Calculations on Na₄CoO₄ (space group P4̄2₁c) with DFT (r2SCAN) yield a net spin moment of 0.56 μ_B/atom.